Calculated properties

With HSE06, we obtain for migration of the Hf interstitial in tetragonal As2GaIn (P-4m2) (ordered zinc-blende, +2 charge state) a migration barrier within the (0 0 1) plane of 1.13 eV. Calculations on V_Ge^{×} in triclinic As3Ge11Si18 (P1) (Wyckoff position 1a at (0.9, 0.32, 0.31), Ge-rich limit) with r2SCAN (remark: ends as As on Ge's site beside a vacancy of As) yield a ΔEf of -0.7 eV. Calculations on the (11-20) surface of NaN3 (R-3m) (ending in NaN3 over NaN3) with r2SCAN yield a γ_surf of 0.2 J/m^2. Calculations on V_Ga in monoclinic AgCuGa2Se2Te2 (C2) (2b lattice site, (x, y, z) = (0, 0.27, 0.5), growth limit where this defect forms most easily) with r²SCAN+rVV10 with HSE06 band edges (remark: further charges may be stable) yield a defect formation energy at mid-gap of 1.62 eV. With r2SCAN, we obtain for the (10-11) surface of hexagonal Mn3Ge (P63/mmc) (ending in 2 Mn over MnGe) a directionally averaged tensile surface stress of 0.4 N/m. With r2SCAN, we obtain for the (11-22) surface of Zr5Sn3S (P63/mcm) (ending in Sn over 2 Zr) a directionally averaged tensile surface stress of 1.5 N/m. Calculations on Mg on Sn's site in MgSnAsP (I212121) with HSE06 (remark: further charges may be stable) yield a (-/2-) charge transition level above the VBM of 0.67 eV and a (-/2-) charge transition level below the CBM of 1.04 eV. With r²SCAN+rVV10 with HSE06 band edges, we obtain for H_i in tetragonal AuCl (I41/amd) (in the growth limit that most favours this defect) a defect formation energy at mid-gap of 1.70 eV. Calculations on V_O^{×} in tetragonal ClLaO (P4/nmm) (O-rich limit) with r2SCAN yield a ΔEf of 6.8 eV. With HSE06, we obtain for Si_i in anatase O2Ti (remark: further charges may be stable) a (4+/3+) charge transition level above the VBM of 3.60 eV, a (4+/3+) charge transition level below the CBM of 0.07 eV, a (3+/2+) charge transition level below the CBM of 0.04 eV, a (2+/+) charge transition level below the CBM of 0.02 eV and a (+/0) charge transition level below the CBM of 0.00 eV. With r²SCAN with HSE06 band edges, we obtain for N_Al in tetragonal AlN (P42/mnm) (in the growth limit that most favours this defect) a formation energy at the VBM for charge state -4 of 23.33 eV. With HSE06, we obtain for the (101) surface of Ca4Sb2S (I-42d) (ending in half a plane of Sb over Ca, from the bulk band edges) an IP of 4.0 eV. With r2SCAN, we obtain for a (0001)-oriented surface of trigonal Ir2O6Sr (P-31m) (terminated by a half-occupied layer of Sr over 3 O) a position of filled surface states above the valence band edge of 0.10 eV and a directionally averaged tensile surface stress of -0.8 N/m. With r²SCAN+rVV10, we obtain for monoclinic C2H6NaO3PSe (P21/c) an interlayer spacing in the crystal of 10.79 Å and a shortest distance between atoms in adjacent layers of 2.38 Å. With r²SCAN with HSE06 band edges, we obtain for Ga_Ag in trigonal Ag2AlGaO4 (P-3m1) (remark: further charges may be stable) an emission bandwidth at 300 K for hole capture by a center of charge 0 of 0.41 eV. Calculations on N_Se in orthorhombic Pt3Se8Ta2 (Pbam) (4g site at (0.03, 0.84, 0), under growth conditions most favorable to the defect) with r²SCAN with HSE06 band edges yield a defect formation energy at mid-gap of 2.50 eV. Calculations on a (100)-oriented surface of monoclinic Cu2Sn2Sr (C2/m) (terminated by a half-occupied layer of Sr over Sn) with r2SCAN yield a directionally averaged tensile surface stress of -0.2 N/m. With r²SCAN with HSE06 band edges, we obtain for O_i in monoclinic AgInO8W2 (P2/c) (in the growth limit that most favours this defect) (remark: further charges may be stable) a defect formation energy at mid-gap of 2.59 eV. With r²SCAN with HSE06 band edges, we obtain for Li_Sr in monoclinic F8Sc2Sr (C2/m) (in the growth limit that most favours this defect) (remark: further charges may be stable) a defect formation energy at mid-gap of -0.27 eV. Calculations on cubic AlGa3P4 (P-43m) with r2SCAN yield a formation energy of -0.6 eV/atom. With r2SCAN, we obtain for a (20-1)-oriented surface of monoclinic AsGe2Hg2P3 (C2) (terminated by a half-occupied layer of P over Hg) a surface relaxation Δz of the outer P atoms (relative to the slab center, outward positive) of -0.33 Å. With r2SCAN, we obtain for a (010)-oriented surface of orthorhombic AlB6Cr4 (Cmmm) (terminated by a half-occupied layer of Al over Cr) an on-site magnetic moment μ of the outermost Cr atoms of 1.23 μ_B. With r²SCAN+rVV10 with HSE06 band edges, we obtain for N_Se in tetragonal SeTeZn2 (P-4m2) (in the growth limit that most favours this defect) a formation energy at the VBM for charge state 0 of 2.53 eV and a formation energy at the VBM for charge state -1 of 2.60 eV. Calculations on Hg vacancy in HgZnSe2 (I-42d) with r²SCAN+rVV10 with HSE06 band edges yield a (2+/0) charge transition level above the VBM of 0.12 eV, a (2+/0) charge transition level below the CBM of 0.88 eV, a (0/-) charge transition level above the VBM of 0.28 eV, a (0/-) charge transition level below the CBM of 0.73 eV, a (-/2-) charge transition level above the VBM of 0.33 eV and a (-/2-) charge transition level below the CBM of 0.67 eV. Calculations on a (0001)-oriented surface of layered LiO2Rh (terminated by a half-occupied layer of Li over O, from the bulk band edges) with r2SCAN yield an IP of 2.8 eV. With HSE06, we obtain for a (121)-oriented surface of monoclinic Mg3O4V (P2/c) (terminated by Mg3O4V over Mg3O4V, from the bulk band edges) an electron affinity χ of -0.4 eV. Calculations on alpha-CTa2 with r2SCAN yield a minimum tantalum–carbon bond distance d_min of 2.19 Å. Calculations on Bi3FeO6 (Cmc21) with r²SCAN+U yield a magnetic moment of 0.0 μ_B/atom. Calculations on a (100)-oriented surface of tetragonal Fe3S (I-4) (terminated by Fe over S, Fe, Fe and Fe) with r2SCAN yield a surface relaxation Δz of the outer Fe atoms (relative to the slab center, outward positive) of -0.27 Å. Calculations on H_i in monoclinic S4SeSr5 (C2/m) (in the growth limit that most favours this defect) with r²SCAN+rVV10 with HSE06 band edges yield a defect formation energy at mid-gap of 1.71 eV. Calculations on Mg_Ga in rhombohedral As4Ga4HgSe (R3m) (Wyckoff 3a (0, 0, 0.19), at the chemical potential limit that most favors the defect) with r²SCAN+rVV10 with HSE06 band edges yield a formation energy at the VBM for charge state 0 of 1.92 eV and a formation energy at the VBM for charge state -1 of 1.94 eV. Calculations on La on Sr's site in Sr3TeS2 (Immm) (site 4i at 0 0 0.32, in the growth that favours it most) with r²SCAN+rVV10 with HSE06 band edges yield a formation energy at the VBM for charge state +1 of -1.84 eV and a formation energy at the VBM for charge state 0 of 0.72 eV.